LDA gives V_Hf[0] (site 1 of 4) in Hf6Zr2CN7 (Pmmm) (32-atom supercell, referenced to the pure elements) (remark: doubtful: it includes the strain energy of another functional's geometry) an E_f of 3.63 eV.
HSE06 predicts that V_In[0] (site 3 of 3) in In5AlAs6 (P-1) (calculated in a cell of 36 atoms) has an electronic density of states near the Fermi level (within about 0.4 eV) of 0.365 states/eV per atom.
LDA predicts that a neutral F interstitial in Cd6Se5Te (Pmm2) (24-atom cell) has a calculated widest DOS gap near the Fermi level EF of 0.272 eV and a calculated E_LUMO − E_HOMO of 0.000 eV.
r²SCAN gives Mg5Pd4In4 (P-1) an electronic density of states near the Fermi level (within about 0.4 eV) of 0.256 states/eV per atom.
MACE-MPA-0+D3(BJ) (machine-learned potential) predicts that a neutral Ca interstitial in CaPS3 (R-3) (40-atom cell, from the pure elements) has an E_f of -3.68 eV.
MACE-MPA-0 (machine-learned potential) gives K5LiSbAs (R3m) an average volume per atom of 35.5 A^3/atom.
r2SCAN+SOC predicts that the (001) surface of Ba3Ga2Si4 (C2/m) (8.8 Å film) has a work function Φ of 3.45 eV.
r2SCAN+rVV10 gives RuCuAl3 (I4mm) a calculated energy band gap of 0.00 eV.
r²SCAN predicts that the (10-11) facet of mu-Nb7Fe6 (film thickness 12.6 Å) has an electronic density of states near the Fermi level (within about 0.2 eV) of 0.919 states/eV per atom, a spin polarization near EF of 3.06 % and a highest spin magnetic moment among all atomic sites of 3.077 Bohr magnetons.
r²SCAN predicts that Pt2AgCu4 (R3m) has an a-axis lattice constant of 2.706 Å, a unit-cell edge length c of 44.96 Å, a crystallographic density Dx of 13.15 g/cm3, a mean nearest-neighbor separation of 2.566 Å and a minimum nearest-neighbour distance of 2.488 Å.
rVV10 predicts that Sc_Zr in ZrTe5 (Cmcm) (sublattice concentration 1/6) (remark: doubtful) has a substitution energy of 0.02 eV.
PBEsol gives Zr4N (Cmce) a bulk elastic modulus of 119 GPa.
r²SCAN predicts that Cu2HgSiSeTe3 (Cm) has a minimum nearest-neighbour distance of 2.322 Å.
PET-OMAD-S (machine-learned potential) gives In2Ga3AsSb4 (Imm2) a ΘD (elastic) of 220.0 K.
r²SCAN gives the (10-10) facet of Nb3W2Mo4 (P-3m1) (film thickness 11.7 Å) a specific surface energy of 3.25 J/m2.
N12 gives Ti4Rh5Al (P4/mmm) an electronic density of states near the Fermi level (within about 0.2 eV) of 1.037 states/eV per atom.
r²SCAN gives Br substituting for Te (next to 6 Pb) in Pb2SnSTe2 (P3m1) (1 in 8) an a-axis lattice constant of 4.493 Å and an average distance from the dopant site to its 6 nearest neighbors of 3.314 Å.
r²SCAN predicts that BaPbNb2O6 (P4/mmm) has an a-axis lattice constant of 4.076 Å, a unit-cell edge length c of 8.167 Å, a crystallographic density Dx of 7.664 g/cm3, a mean nearest-neighbor separation of 2.205 Å and an avg. distance from Nb to its 6 NNs of 2.039 Å.
HISS predicts that FeCuSb2Te2 (Pmc21) (remark: not the ground state; doubtful) has a calculated energy band gap of 0.48 eV.
HSE06 predicts that Ba2RuN2 (I4/mmm) has a calculated widest DOS gap near the Fermi level EF of 0.254 eV and a calculated E_LUMO − E_HOMO of 0.254 eV.
HISS predicts that Cu substituting for Pt in L12 CrPt3 (Pm-3m) (1 in 24) has an electronic density of states near the Fermi level (within about 0.4 eV) of 0.443 states/eV per atom, a spin polarization near EF of 0.26 %, a total spin magnetic moment of the cell of 32.39 Bohr magnetons and a highest spin magnetic moment among all atomic sites of 3.470 Bohr magnetons.
r2SCAN+SOC predicts that Ti4NbGa3 (I4/mmm) (remark: doubtful: it includes the strain energy of another functional's geometry) has a heat of formation of -0.46 eV per atom.
r2SCAN+rVV10 predicts that V_O[0] (next to 3 Mo) in Ni2Mo3O8 (P63mc) (26-atom supercell, referenced to the pure elements) has an E_f of 4.94 eV.
r2SCAN+D3(BJ)-ATM gives YPd2Zn4 (P42/mnm) an average volume per atom of 16.4 A^3/atom.
PBEsol gives Hg_In in zincblende InAs (sublattice concentration 1/16) a calculated E_LUMO − E_HOMO of 0.000 eV.
HSE06 predicts that YRhInGa4 (P4/mmm) has an electronic density of states near the Fermi level (within about 0.4 eV) of 0.238 states/eV per atom.
r2SCAN+rVV10 gives V_In[0] in a sheet of InNbO3 (calculated in a cell of 30 atoms) (remark: doubtful) a CBM depth below vacuum of 4.76 eV.
r²SCAN predicts that a neutral Se vacancy (site 1 of 4) in a sheet of Zr3TaSe8 (36-atom cell) has an electronic density of states near the Fermi level (within about 0.4 eV) of 0.318 states/eV per atom.
SG4 gives V_W[0] (next to 8 W) in NbW5Mo2 (I4/mmm) (32-atom supercell, referenced to the pure elements) (remark: doubtful: it includes the strain energy of another functional's geometry) an E_f of 4.52 eV.
HSE06 gives the (100) facet of CsPbI3 (Cmcm) (film thickness 9.4 Å) a calculated minimum direct band gap of 2.972 eV.
r²SCAN gives the (010) surface of Pd6ZnIn5 (C2/m) (6.8 Å film) a calculated energy band gap of 0.00 eV.
MS1 gives Bi_Ge (site 2 of 2) in La5Ge2Te (Fmmm) (sublattice concentration 1/8) (remark: doubtful: it includes the strain energy of another functional's geometry) a substitution energy of 0.04 eV.